Compound  Symmetry  System  Theory  Remark  Result
the transition state for diffusion of N into the W(110) surface  -  the most weakly bound atom of an adsorbed layer of 10.5 N atoms/nm² (6 per cell), with the others left on the surface, between its most stable site on the surface and that up to 2.15 Å deep  rev-vdW-DF2  the saddle leads to a state with another adatom moved  largest N-induced displacement of a host atom (all N atoms in the cell combined) 0.72 Å; substrate distortion energy E<sub>dist</sub> per cell from all nitrogen atoms combined 3.33 eV
zinc blende SiGe  F-43m, no. 216  P<sub>Ge</sub>-O<sub>i</sub>, an ordered alloy, charge 0, spin 1/2, about Cs symmetry, nucleus: Si with 4 Ge at 2.40 to 2.41 Å, 5.99 Å from the atom with the most spin, mean of 2 alike  DD-PBE0 on HSE06 geometries  this charge is never the stable one; probably depends on the cell's size; sensitive to the k-mesh; the isotropic part lacks core polarization  isotropic hyperfine constant a(²⁹Si) -19.7 MHz; anisotropic ²⁹Si hyperfine constant b (A∥ = a + 2b) -0.84 MHz
monoclinic HfO<sub>2</sub>  -  Lu<sub>Hf</sub>-Li<sub>i</sub>, charge +1, spin 1/2, about C1 symmetry, nucleus: Lu with 7 O at 2.18 to 2.31 Å and 1 Li at 2.60 Å, part of the defect, 2.31 Å from the atom with the most spin  PBEsol on HSE06 geometries  -  local spin population from Voronoi analysis 0.011 electrons
amorphous oxide of Ga and Zn in the atomic ratio 1:1  -  Ga atom (with a share of the trapped electrons; neighbours O at 1.85, 1.96 and 2.06 Å; nearest metal Ga at 2.49 Å; 1.22 Å from the defect) at an O vacancy (charge 0; the missing O was bonded to 2 Ga and 2 Zn; nearest metals Ga at 1.2 Å, Ga at 1.6 Å, Zn at 2.4 Å, Zn at 2.4 Å and Zn at 3.4 Å)  r2SCAN  a learned potential made the glass  sphere-projected s population difference for the same atom (defective minus defect-free) 0.13
reaction CuI* → Cu* + I* on Al-terminated θ-CuAl2(001) precovered with 6.8 I per nm²  -  A = 1.46 nm²  optB88-vdW//rev-vdW-DF2  the same calculation in rev-vdW-DF2 missed its lab check on clean surfaces' barriers; the saddle has no imaginary mode on a rigid slab; the surface itself rearranges; the saddle is mainly another motion than the bond's breaking; a reactant or product has no intact minimum  transition-state level on the energy profile, with the gas-phase reactant as zero -1.89 eV; transition-state energy relative to that on the clean surface, both referenced to the gas phase 1.01 eV
bare Al(111) surface  -  O atom (in CO; bonded to C) of reacted CO2 (split into O (on Al) and CO (on Al)), surface coverage 0.91 nm⁻²  r2SCAN+rVV10  other products may be lower  bonded O–C distance 1.14 Å; z coordinate relative to the highest non-hydrogen atom of the slab without adsorbate 3.3 Å
amorphous oxide of Ga and Zn in the atomic ratio 1:2  -  O atom (bonded to 3 Ga; 2.55 Å from the defect) at interstitial H (charge -1; as H on metal; nearest metals Zn at 1.7 Å, Ga at 1.7 Å, Ga at 2.7 Å, Zn at 2.8 Å and Zn at 3.1 Å)  r2SCAN  such values missed their lab check; a learned potential made the glass; usually not the lowest form at this charge  C_Q (e²qQ/h) of ¹⁷O 5.43 MHz; η<sub>Q</sub> 0.11
quartz (SiO<sub>2</sub>)  P3<sub>2</sub>21, no. 154  Ga<sub>Si</sub>-Sn<sub>Si</sub>, charge 0, spin 1/2, about C1 symmetry, nucleus: Si with 4 O at 1.59 to 1.62 Å, 3.34 Å from the atom with the most spin  r2SCAN on HSE06 geometries  -  local spin population from Voronoi analysis -0.001 electrons
near-interfacial V_O defect with one H atom added, a-HfO<sub>2</sub> on a-Al<sub>2</sub>O<sub>3</sub>  -  0.1 Å from interface 1 on the amorphous Al<sub>2</sub>O<sub>3</sub> side  r2SCAN  one site in one model; one charge is only metastable; the glass itself may hold the carrier; the passivant doesn't stay bonded at the defect; the defect moves or rebonds away from this site; its depth differs with its charge; the same calculation in HSE06 missed its lab check  thermodynamic transition level ε(+4/+3) relative to the valence band maximum of amorphous HfO<sub>2</sub> -0.57 eV
α-Al2O3  R-3c  Ca on Al's site next to a vacancy of O, charge -1, atom: Ca with 5 O at 2.10 to 2.43 Å, part of the defect  PBEsol ΔSCF on r2SCAN geometries  such values missed their lab check, which had only other elements  ΔE<sub>B</sub>(Ca 2p) relative to Ca_Al (q = -1) 0.00 eV
gas-phase dissociative ionization e⁻ + Cu(nacnac)(NCMe) → Cu(nacnac) + MeCN⁺ + 2 e⁻  -  NCMe: acetonitrile, nacnac: N,N'-dimethyl-2,4-pentanediiminato  ωB97M-V//ωB97X-D3(BJ)  not checked against measurements  thermochemical threshold E<sub>th</sub>(0 K) 12.69 eV
HCl adsorbed on a bare IrO<sub>2</sub>(110) slab  -  coverage 0.83 per nm², reacted: split into Cl (on Ir) and H (on O), 1 Cl-H bond opened  vdW-DF2  the thin slab distorts  minimum Cl-Ir distance between adsorbate Cl and surface Ir 2.36 Å
amorphous oxide of In and Ga in the atomic ratio 1:1  -  O atom (of a hydroxyl; neighbours In at 2.16 Å (which has 5 O), In at 2.36 Å (6 O); H at 0.976 Å; 0.98 Å from the defect) at interstitial H (charge +1; as a hydroxyl; nearest metals In at 2.6 Å, In at 2.6 Å, In at 3.0 Å, In at 3.4 Å and In at 3.4 Å), convolved with a 1 eV broadening function, energies calibrated on the observed peak of ZnO  r2SCAN with a full core hole  not checked against measurements; a learned potential made the glass  O K-edge absorption cross section at the 1st of 2 peaks 1.41 Mb; cross section at the 2nd of 2 maxima in the O K-edge NEXAFS 0.92 Mb
bare Rh(111) surface  -  F atom (bonded to 3 Rh of the surface; one of 2 alike) of the adsorbed product of the step WF5* → WF4* + F* (earlier: WF6 dissociates at its bond to F), surface coverage 1.01 nm⁻²  r2SCAN+rVV10  the product may have lower forms  length of the shortest bond from fluorine to surface rhodium 2.20 Å; longest adsorbate–surface F–Rh bond 2.24 Å; z coordinate relative to the highest non-hydrogen atom of the slab without adsorbate 1.6 Å
gas-phase dissociative electron attachment e⁻ + Si(OMe)3(dmp) → Si(OMe)3⁻ + dmp  -  dmp: 3-dimethylaminopropyl  r2SCAN-D4//ωB97X-D3(BJ)  not checked against measurements  thermochemical threshold E<sub>th</sub>(0 K) 2.43 eV
pre-reaction complex of the gas-phase protolysis Mo(OH)<sub>2</sub>F<sub>4</sub> + H<sub>2</sub>O → Mo(OH)<sub>3</sub>F<sub>3</sub> + HF  -  multiplicity: singlet  ωB97X-D3(BJ)  -  H-F bond distance (bond that forms during the reaction) 2.01 Å; Mayer bond order of the new H–F bond made by the reaction 0.03